Computed values

When Mg2SiGeO6 [C2/m] (1 + 1 superlattice) is calculated with r2SCAN, the mean distance from Si to its 6 nearest neighbours is 1.814 Å and the mean distance from Ge to its 6 nearest neighbours is 1.896 Å.